{"compound": "glassy Al2SiO5", "system": "reaction Si-O + H2O → Si-OH + H-O of one molecule with one Si-O bond, for one 1.57 Å Si–O bond chosen for a low-energy transition state, attacked Si bonded to 4 O, leaving O bonded to 1 Si and 1 Al with a bond angle of 147°", "method": "r2SCAN on r2SCAN+rVV10 geometries", "remark": "barely checked against measurements; a learned potential made the glass; other bonds change too; probably about 0.2 eV too low, to judge by coupled cluster on molecules; the search is unsure in glasses with a metal; the attacked bond doesn't fully break", "transition-state energy (relative to the free gas and the empty glass) [eV]": -0.10}
{"compound": "RuAl (ruthenium aluminide)", "space_group": "Pm-3m, cubic", "system": "boron interstitial defect, B2H6 and H2 partial pressures of 1 bar each, compound formation neglected", "method": "PBEsol on rescaled r2SCAN geometries", "remark": "not checked against measurements", "log10 of the solubility in B atoms per host atom (100 °C)": -5.6}
{"compound": "reaction Mo(N(CH3)2)(NH)* → Mo(N(CH3)2)N* + H* on Mo/N-terminated β-Mo2N(001)", "method": "harmonic transition-state theory on optB88-vdW//rev-vdW-DF2", "remark": "the same calculation in rev-vdW-DF2 missed its lab check on barriers", "log10 of the forward rate constant in s⁻¹ (200 °C)": 1.0, "log10 of the forward rate constant in s⁻¹ (300 °C)": 3.1, "log10 of the forward rate constant in s⁻¹ (400 °C)": 4.6, "log10 of the backward rate constant in s⁻¹ (300 °C, per site at unit coverages)": 3.6}
{"compound": "conversion of Ta(CH3CH(CH2)CH3)F4 to Ta(CH3C(CH2)CH3)F4 + H (all species adsorbed) on the Al termination of Al3Ta(110)", "method": "r2SCAN+rVV10//rev-vdW-DF2", "remark": "the same calculation in rev-vdW-DF2 missed its lab check; the barrier may be too low, as DFT didn't follow the whole path", "activation barrier from the adsorbed reactant [eV]": 0.55}
{"compound": "amorphous In-Ga-Zn oxide (In:Ga:Zn = 1:1:2)", "system": "In atom (bonded to 5 O; 2.96 Å from the defect) at an O vacancy holding one H (charge -1; as H on metal; the missing O was bonded to 2 Ga and 1 Zn; nearest metals In at 1.8 Å, Zn at 2.1 Å, Ga at 2.7 Å, In at 3.0 Å and Ga at 3.1 Å)", "method": "LAK on r2SCAN geometries", "remark": "such values missed their lab check, which had only other elements; a learned potential made the glass; it may ionize in a larger cell; metals trap two of the electrons, and in HSE06 such forms are almost never as stable as charge +1; the sign means little, as η is near 1", "quadrupole coupling C_Q of ¹¹⁵In [MHz]": -234}
{"compound": "helium–cadmium neutral-atom pair in isolation", "system": "b = 0 trajectory on the lowest electronic state found, as a function of relative translational energy", "method": "scalar-relativistic CCSD(T)", "remark": "not checked against measurements", "distance of closest approach (at 1 eV) [Å]": 1.954, "distance of closest approach (at 3 eV) [Å]": 1.559, "distance of closest approach (at 10 eV) [Å]": 1.200, "distance of closest approach (at 30 eV) [Å]": 0.925, "distance of closest approach (at 100 eV) [Å]": 0.649, "distance of closest approach (at 300 eV) [Å]": 0.4484}
{"compound": "Dy-doped zinc-blende AlN (4.17% of cations replaced)", "system": "unstressed, disorder represented by a single Al46Dy2N48 quasirandom cell", "method": "r2SCAN", "remark": "not checked against measurements", "lattice constant a [Å]": 4.408}
{"compound": "low-quartz SiO2 (0001) surface capped with F at 9.7 atoms per nm²", "system": "etch step (*O)2SiF2 + CHF3(g) → (*O)SiF3 + *OCHF2 (CHF3 breaking the Si-O back bond), lateral cell size: 1.44 nm²", "method": "HSE06-D3(BJ)//r2SCAN+rVV10 with a CCSD(T) cluster correction", "remark": "r2SCAN+rVV10 missed its lab check on barriers", "activation barrier (from the adsorbed state) [eV]": 3.30, "transition-state energy (relative to the separated reactants) [eV]": 3.15, "reverse barrier [eV]": 1.82, "overall barrier (largest rise from any state to a later one) [eV]": 3.30}